{"compound": "monoclinic C10H11BrO3", "space_group": "Cc", "method": "r²SCAN+SOC", "valence-band spin-splitting energy [meV]": 1, "SOC-induced conduction-band spin splitting [meV]": 1}
{"compound": "orthorhombic Ba5SiBi2", "space_group": "Pnma", "method": "r²SCAN+SOC", "valence-band spin-splitting energy [meV]": 0.00, "linear spin-splitting coefficient for holes [eV Å]": 0.00, "SOC-induced conduction-band spin splitting [meV]": 0.00, "spin-splitting coefficient αCB [eV Å]": 0.00}
{"compound": "monoclinic (N2H6)Br2·2H2O", "space_group": "P21/c", "method": "r²SCAN+SOC", "valence-band spin-splitting energy [meV]": 0.00, "linear spin-splitting coefficient for holes [eV Å]": 0.00, "SOC-induced conduction-band spin splitting [meV]": 0.00, "spin-splitting coefficient αCB [eV Å]": 0.00}
{"compound": "monoclinic PdSe2", "method": "r²SCAN+SOC", "valence-band spin-splitting energy [meV]": 0.00, "linear spin-splitting coefficient for holes [eV Å]": 0.00, "SOC-induced conduction-band spin splitting [meV]": 0.00, "spin-splitting coefficient αCB [eV Å]": 0.00}
{"compound": "triclinic Hg2SbF5", "space_group": "P1", "method": "r²SCAN+SOC", "valence-band spin-splitting energy [meV]": 11, "linear spin-splitting coefficient for holes [eV Å]": 0.09, "SOC-induced conduction-band spin splitting [meV]": 12}
{"compound": "tetragonal rubidium aluminum fluoride RbAlF4", "space_group": "P4/mbm", "method": "r²SCAN+SOC", "valence-band spin-splitting energy [meV]": 0.00, "linear spin-splitting coefficient for holes [eV Å]": 0.00, "SOC-induced conduction-band spin splitting [meV]": 0.00, "spin-splitting coefficient αCB [eV Å]": 0.00}
{"compound": "Rb3TaBr2F6", "space_group": "C2/m", "method": "r²SCAN+SOC", "valence-band spin-splitting energy [meV]": 0.00, "linear spin-splitting coefficient for holes [eV Å]": 0.00, "ΔSO (conduction band) [eV]": 0.47, "SOC-induced conduction-band spin splitting [meV]": 0.00, "spin-splitting coefficient αCB [eV Å]": 0.00}
{"compound": "CrVO4-type AlPO4", "method": "r²SCAN+SOC", "valence-band spin-splitting energy [meV]": 0.00, "linear spin-splitting coefficient for holes [eV Å]": 0.00, "SOC-induced conduction-band spin splitting [meV]": 0.00, "spin-splitting coefficient αCB [eV Å]": 0.00}
{"compound": "tetragonal ordered Mg0.5Cd0.5S", "space_group": "P-4m2", "method": "r²SCAN+SOC", "valence-band spin-splitting energy [meV]": 0.00, "SOC-induced conduction-band spin splitting [meV]": 0.00}
{"compound": "trigonal Rb3Bi(PO4)2", "space_group": "P-3m1", "method": "r²SCAN+SOC", "valence-band spin-splitting energy [meV]": 0.00, "linear spin-splitting coefficient for holes [eV Å]": 0.00, "SOC-induced conduction-band spin splitting [meV]": 0.00, "spin-splitting coefficient αCB [eV Å]": 0.00}
{"compound": "rhombohedral sodium silver zinc chloride Na3Ag3ZnCl8", "space_group": "R-3m", "method": "r²SCAN+SOC", "valence-band spin-splitting energy [meV]": 0.00, "linear spin-splitting coefficient for holes [eV Å]": 0.00, "SOC-induced conduction-band spin splitting [meV]": 0.00, "spin-splitting coefficient αCB [eV Å]": 0.00}
{"compound": "orthorhombic Hg(NO3)I", "space_group": "Pnma", "method": "r²SCAN+SOC", "valence-band spin-splitting energy [meV]": 0.00, "linear spin-splitting coefficient for holes [eV Å]": 0.00, "SOC-induced conduction-band spin splitting [meV]": 0.00, "spin-splitting coefficient αCB [eV Å]": 0.00}
{"compound": "rhombohedral ordered PbTe0.5S0.5", "space_group": "R-3m", "method": "r²SCAN+SOC", "valence-band spin-splitting energy [meV]": 0.00, "linear spin-splitting coefficient for holes [eV Å]": 0.00, "SOC-induced conduction-band spin splitting [meV]": 0.00, "spin-splitting coefficient αCB [eV Å]": 0.00}
{"compound": "hexagonal SrLuSi4N7", "space_group": "P63mc", "method": "r²SCAN+SOC", "valence-band spin-splitting energy [meV]": 0.00, "SOC-induced conduction-band spin splitting [meV]": 0.00}
{"compound": "ScSe2Br2", "space_group": "P-1", "method": "r²SCAN+SOC", "valence-band spin-splitting energy [meV]": 0.00, "linear spin-splitting coefficient for holes [eV Å]": 0.00, "SOC-induced conduction-band spin splitting [meV]": 0.00, "spin-splitting coefficient αCB [eV Å]": 0.00}
{"compound": "triclinic lead zirconium titanium oxide Pb4Zr3TiO12", "space_group": "P1", "method": "r²SCAN+SOC", "valence-band spin-splitting energy [meV]": 10, "linear spin-splitting coefficient for holes [eV Å]": 0.31, "SOC-induced conduction-band spin splitting [meV]": 14, "spin-splitting coefficient αCB [eV Å]": 0.31}
{"compound": "monoclinic BaAg2SiTe2Se2", "space_group": "C2", "method": "r²SCAN+SOC", "valence-band spin-splitting energy [meV]": 1, "linear spin-splitting coefficient for holes [eV Å]": 0.15, "SOC-induced conduction-band spin splitting [meV]": 6, "spin-splitting coefficient αCB [eV Å]": 0.25}
{"compound": "orthorhombic sodium lanthanum protactinium nitride NaLa2PaN4", "space_group": "Fmm2", "method": "r²SCAN+SOC", "valence-band spin-splitting energy [meV]": 0.00, "linear spin-splitting coefficient for holes [eV Å]": 0.18, "SOC-induced conduction-band spin splitting [meV]": 0.00}
{"compound": "rhombohedral strontium lanthanum bismuth oxide Sr2LaBiO6", "space_group": "R-3", "method": "r²SCAN+SOC", "valence-band spin-splitting energy [meV]": 0.00, "linear spin-splitting coefficient for holes [eV Å]": 0.00, "SOC-induced conduction-band spin splitting [meV]": 0.00, "spin-splitting coefficient αCB [eV Å]": 0.00}
{"compound": "tetragonal NH4RbBr2", "space_group": "I41/amd", "method": "r²SCAN+SOC", "valence-band spin-splitting energy [meV]": 0.00, "linear spin-splitting coefficient for holes [eV Å]": 0.00, "SOC-induced conduction-band spin splitting [meV]": 0.00, "spin-splitting coefficient αCB [eV Å]": 0.00}
{"compound": "trigonal cesium rubidium sodium phosphide CsRbNaP", "space_group": "P-3m1", "method": "r²SCAN+SOC", "valence-band spin-splitting energy [meV]": 0.00, "linear spin-splitting coefficient for holes [eV Å]": 0.00, "SOC-induced conduction-band spin splitting [meV]": 0.00, "spin-splitting coefficient αCB [eV Å]": 0.00}
{"compound": "orthorhombic NaSb3O4Br2", "space_group": "Amm2", "method": "r²SCAN+SOC", "valence-band spin-splitting energy [meV]": 13, "SOC-induced conduction-band spin splitting [meV]": 72, "spin-splitting coefficient αCB [eV Å]": 0.75}
{"compound": "monoclinic Ga2AlAsTe3", "space_group": "Cm", "method": "r²SCAN+SOC", "valence-band spin-splitting energy [meV]": 0.00, "linear spin-splitting coefficient for holes [eV Å]": 0.10, "SOC-induced conduction-band spin splitting [meV]": 10, "spin-splitting coefficient αCB [eV Å]": 0.59}
{"compound": "monoclinic K2SiSeS2", "space_group": "C2/m", "method": "r²SCAN+SOC", "valence-band spin-splitting energy [meV]": 0.00, "linear spin-splitting coefficient for holes [eV Å]": 0.00, "SOC-induced conduction-band spin splitting [meV]": 0.00, "spin-splitting coefficient αCB [eV Å]": 0.00}
{"compound": "monoclinic sodium strontium cerium sulfide Na2SrCeS4", "space_group": "P2/m", "method": "r²SCAN+SOC", "valence-band spin-splitting energy [meV]": 0.00, "linear spin-splitting coefficient for holes [eV Å]": 0.00, "SOC-induced conduction-band spin splitting [meV]": 0.00, "spin-splitting coefficient αCB [eV Å]": 0.00}
{"compound": "monoclinic C14H10Cl2N2", "space_group": "P21/c", "method": "r²SCAN+SOC", "valence-band spin-splitting energy [meV]": 0.00, "linear spin-splitting coefficient for holes [eV Å]": 0.00, "SOC-induced conduction-band spin splitting [meV]": 0.00, "spin-splitting coefficient αCB [eV Å]": 0.00}
{"compound": "KAsClF3", "space_group": "P-1", "method": "r²SCAN+SOC", "valence-band spin-splitting energy [meV]": 0.00, "linear spin-splitting coefficient for holes [eV Å]": 0.00, "SOC-induced conduction-band spin splitting [meV]": 0.00, "spin-splitting coefficient αCB [eV Å]": 0.00}
{"compound": "tetragonal Rb3Ca2I2Cl5", "space_group": "I4/mmm", "method": "r²SCAN+SOC", "valence-band spin-splitting energy [meV]": 0.00, "linear spin-splitting coefficient for holes [eV Å]": 0.00, "SOC-induced conduction-band spin splitting [meV]": 0.00, "spin-splitting coefficient αCB [eV Å]": 0.00}
{"compound": "tetragonal rubidium potassium lithium selenide RbKLi2Se2", "space_group": "P4mm", "method": "r²SCAN+SOC", "valence-band spin-splitting energy [meV]": 0.00, "SOC-induced conduction-band spin splitting [meV]": 0.00}
{"compound": "orthorhombic SrGa2Te2Se2", "space_group": "Cccm", "method": "r²SCAN+SOC", "valence-band spin-splitting energy [meV]": 0.00, "linear spin-splitting coefficient for holes [eV Å]": 0.00, "SOC-induced conduction-band spin splitting [meV]": 0.00, "spin-splitting coefficient αCB [eV Å]": 0.00}
{"compound": "monoclinic C4H4O2", "space_group": "P21", "method": "r²SCAN+SOC", "valence-band spin-splitting energy [meV]": 0.00, "SOC-induced conduction-band spin splitting [meV]": 0.00}
{"compound": "monoclinic barium copper fluoride BaCu2F8", "space_group": "C2", "method": "r²SCAN+SOC", "valence-band spin-splitting energy [meV]": 8, "SOC-induced conduction-band spin splitting [meV]": 2}